r²SCAN predicts that Na2Pb2O5 in C2/m has a calculated density of 6.91 g/cc and an E_coh per atom of 3.72 eV atom⁻¹. r2SCAN+D3 predicts that Hg2Cl in I4/mmm has a calculated density of 8.92 g/cc. vdW-DF3-opt2 gives Mg4O3(OH)2 in P-3m1 a calculated density of 3.11 g/cc and a decomposition energy ΔEd (compound minus competing phases) of 13 meV atom⁻¹. r2SCAN+rVV10 predicts that CsLaS2 in R3m has a calculated density of 4.31 g/cc, a decomposition energy ΔEd (compound minus competing phases) of 23 meV atom⁻¹ and an E_coh per atom of 4.95 eV atom⁻¹. r²SCAN gives NaVH4 in P4/mmm (NSP calculation) a calculated density of 2.77 g/cc, an E_coh per atom of 2.62 eV atom⁻¹ and a DOS(EF) of 0.134 per eV per atom. r²SCAN gives TiMnCuBe3 in P63mc a calculated density of 5.00 g/cc, a decomposition energy ΔEd (compound minus competing phases) of 9 meV atom⁻¹, an E_coh per atom of 4.10 eV atom⁻¹ and a DOS(EF) of 0.61 per eV per atom. r²SCAN predicts that Sm30O44(O2) in C2/m has a calculated density of 7.68 g/cc and a decomposition energy ΔEd (compound minus competing phases) of 23 meV atom⁻¹. r2SCAN+U gives K3Cu3Mn2O10 in Cm a calculated density of 4.17 g/cc and a decomposition energy ΔEd (compound minus competing phases) of -5 meV atom⁻¹.